Simulation summary

Pd3InSb2 (space group Cmcm, #63) | r2SCAN | free-carrier plasma energy without interband screening: 4.89 eV | minimum Drude plasma frequency over polarization directions: 4.60 eV | first (lowest) plasmon energy: 11.52 eV | plasmonic figure of merit −ε′/ε″ at 633 nm: 0.63 | solar absorptance α_s (opaque): 32 % | daylight transmission at 10 nm thickness: 29 %
La2Ni4PdSi3 (space group P-4m2, #115) | r2SCAN | free-carrier plasma energy without interband screening: 4.07 eV | minimum Drude plasma frequency over polarization directions: 2.35 eV | first (lowest) plasmon energy: 14.54 eV | plasmonic figure of merit −ε′/ε″ at 633 nm: 0.24 | solar absorptance α_s (opaque): 42 % | daylight transmission at 10 nm thickness: 31 %
SrAuIn2 (space group Cmcm, #63) | r2SCAN | free-carrier plasma energy without interband screening: 4.19 eV | minimum Drude plasma frequency over polarization directions: 3.79 eV | first (lowest) plasmon energy: 11.04 eV | plasmonic figure of merit −ε′/ε″ at 633 nm: 0.04 | solar absorptance α_s (opaque): 39 % | daylight transmission at 10 nm thickness: 20 %
Zr4RuZn3 (space group P4/mmm, #123) | r2SCAN | free-carrier plasma energy without interband screening: 2.25 eV | minimum Drude plasma frequency over polarization directions: 2.16 eV | first (lowest) plasmon energy: 14.99 eV | solar absorptance α_s (opaque): 44 % | daylight transmission at 10 nm thickness: 19 % | hyperbolic bandwidth: 0.00 eV
Ca2Ag17 (space group R-3m, #166) | r2SCAN | free-carrier plasma energy without interband screening: 5.93 eV | minimum Drude plasma frequency over polarization directions: 5.62 eV | first (lowest) plasmon energy: 3.40 eV | width Δ(ħω) of the transparency band above the plasmon: 0.00 eV | plasmonic figure of merit −ε′/ε″ at 633 nm: 4.3 | solar absorptance α_s (opaque): 13 %
PdAuZnAl (space group F-43m) | r2SCAN | free-carrier plasma energy without interband screening: 8.70 eV | first (lowest) plasmon energy: 2.31 eV | width Δ(ħω) of the transparency band above the plasmon: 0.00 eV | plasmonic figure of merit −ε′/ε″ at 633 nm: 7.2 | solar absorptance α_s (opaque): 21 % | daylight transmission at 10 nm thickness: 72 %
Cu5Zn3 (space group P4/mmm) | r2SCAN | free-carrier plasma energy without interband screening: 9.00 eV | minimum Drude plasma frequency over polarization directions: 8.29 eV | first (lowest) plasmon energy: 13.36 eV | plasmonic figure of merit −ε′/ε″ at 633 nm: 10 | solar absorptance α_s (opaque): 14 % | daylight transmission at 10 nm thickness: 60 %
FeNi2Al4 (space group R-3m, #166) | r2SCAN | free-carrier plasma energy without interband screening: 3.17 eV | first (lowest) plasmon energy: 17.87 eV | plasmonic figure of merit −ε′/ε″ at 633 nm: 0.19 | solar absorptance α_s (opaque): 45 % | daylight transmission at 10 nm thickness: 30 % | avg. Im ε_inter for λ from 800 to 2500 nm: 36
La4ON3 (space group Cmmm, #65) | r2SCAN | free-carrier plasma energy without interband screening: 3.90 eV | minimum Drude plasma frequency over polarization directions: 3.85 eV | first (lowest) plasmon energy: 1.46 eV | width Δ(ħω) of the transparency band above the plasmon: 0.33 eV | solar absorptance α_s (opaque): 63 % | daylight transmission at 10 nm thickness: 78 %
Sr2MgCu3Sb4 (space group P-4m2, #115) | r2SCAN | free-carrier plasma energy without interband screening: 4.44 eV | minimum Drude plasma frequency over polarization directions: 0.41 eV | first (lowest) plasmon energy: 13.06 eV | solar absorptance α_s (opaque): 53 % | daylight transmission at 10 nm thickness: 32 % | hyperbolic bandwidth: 0.88 eV
ZnAlSb2 (space group I-42d) | r2SCAN+rVV10 | free-carrier plasma energy without interband screening: 4.21 eV | minimum Drude plasma frequency over polarization directions: 4.05 eV | first (lowest) plasmon energy: 1.84 eV | width Δ(ħω) of the transparency band above the plasmon: 0.00 eV | solar absorptance α_s (opaque): 54 % | daylight transmission at 10 nm thickness: 83 %
Ba3ZnIn (space group Cmcm, #63) | r2SCAN+rVV10 | free-carrier plasma energy without interband screening: 2.57 eV | minimum Drude plasma frequency over polarization directions: 1.42 eV | first (lowest) plasmon energy: 8.26 eV | plasmonic figure of merit −ε′/ε″ at 633 nm: 0.50 | solar absorptance α_s (opaque): 40 % | daylight transmission at 10 nm thickness: 34 %
MgCu2Zn (space group Fm-3m) | r2SCAN | free-carrier plasma energy without interband screening: 9.01 eV | first (lowest) plasmon energy: 12.91 eV | plasmonic figure of merit −ε′/ε″ at 633 nm: 3.0 | solar absorptance α_s (opaque): 20 % | daylight transmission at 10 nm thickness: 54 % | avg. Im ε_inter for λ from 800 to 2500 nm: 8.3
Zr3Ir2Zn (space group P4/mmm) | r2SCAN | free-carrier plasma energy without interband screening: 4.90 eV | minimum Drude plasma frequency over polarization directions: 3.39 eV | first (lowest) plasmon energy: 15.30 eV | plasmonic figure of merit −ε′/ε″ at 633 nm: 0.24 | solar absorptance α_s (opaque): 39 % | daylight transmission at 10 nm thickness: 26 %
CsCl-type MgPd (space group Pm-3m) | r2SCAN | free-carrier plasma energy without interband screening: 7.85 eV | plasmonic figure of merit −ε′/ε″ at 633 nm: 1.2 | solar absorptance α_s (opaque): 24 % | daylight transmission at 10 nm thickness: 43 % | avg. Im ε_inter for λ from 800 to 2500 nm: 6.4
ZrPt2Cu (space group P4/mmm) | r2SCAN | free-carrier plasma energy without interband screening: 4.96 eV | minimum Drude plasma frequency over polarization directions: 3.72 eV | first (lowest) plasmon energy: 12.13 eV | solar absorptance α_s (opaque): 48 % | daylight transmission at 10 nm thickness: 16 % | hyperbolic bandwidth: 0.05 eV
Ir3PdSi4 (space group Pm, #6) | r2SCAN | free-carrier plasma energy without interband screening: 3.61 eV | minimum Drude plasma frequency over polarization directions: 1.80 eV | first (lowest) plasmon energy: 21.36 eV | solar absorptance α_s (opaque): 56 % | daylight transmission at 10 nm thickness: 31 % | hyperbolic bandwidth: 0.37 eV
B2 LuPd | r2SCAN | free-carrier plasma energy without interband screening: 7.13 eV | first (lowest) plasmon energy: 11.20 eV | plasmonic figure of merit −ε′/ε″ at 633 nm: 1.8 | solar absorptance α_s (opaque): 32 % | daylight transmission at 10 nm thickness: 61 % | avg. Im ε_inter for λ from 800 to 2500 nm: 7.0
Sc2HfSi2 (space group P4/mbm, #127) | r2SCAN | free-carrier plasma energy without interband screening: 3.11 eV | minimum Drude plasma frequency over polarization directions: 3.01 eV | first (lowest) plasmon energy: 16.45 eV | solar absorptance α_s (opaque): 49 % | daylight transmission at 10 nm thickness: 31 % | hyperbolic bandwidth: 0.00 eV
Rh5Zn2SiB2 (space group P4/mbm) | r2SCAN | free-carrier plasma energy without interband screening: 2.98 eV | minimum Drude plasma frequency over polarization directions: 2.56 eV | first (lowest) plasmon energy: 21.46 eV | solar absorptance α_s (opaque): 47 % | daylight transmission at 10 nm thickness: 27 % | hyperbolic bandwidth: 0.00 eV
Zr3P (space group Pnma) | r2SCAN | free-carrier plasma energy without interband screening: 2.61 eV | minimum Drude plasma frequency over polarization directions: 2.29 eV | first (lowest) plasmon energy: 17.95 eV | solar absorptance α_s (opaque): 43 % | daylight transmission at 10 nm thickness: 21 % | hyperbolic bandwidth: 0.00 eV
Hf2Ir3Pt3 (space group Pmmm, #47) | r2SCAN | free-carrier plasma energy without interband screening: 4.92 eV | minimum Drude plasma frequency over polarization directions: 4.35 eV | first (lowest) plasmon energy: 13.87 eV | solar absorptance α_s (opaque): 46 % | daylight transmission at 10 nm thickness: 23 % | hyperbolic bandwidth: 0.00 eV
Mg5ZnIn (space group P4/mmm, #123) | r2SCAN | free-carrier plasma energy without interband screening: 7.07 eV | minimum Drude plasma frequency over polarization directions: 6.97 eV | first (lowest) plasmon energy: 11.22 eV | plasmonic figure of merit −ε′/ε″ at 633 nm: 1.5 | solar absorptance α_s (opaque): 19 % | daylight transmission at 10 nm thickness: 19 %
LaRu4B4 (space group P4_2/n, #86) | r2SCAN | free-carrier plasma energy without interband screening: 2.26 eV | minimum Drude plasma frequency over polarization directions: 2.11 eV | first (lowest) plasmon energy: 17.17 eV | solar absorptance α_s (opaque): 48 % | daylight transmission at 10 nm thickness: 19 % | hyperbolic bandwidth: 0.00 eV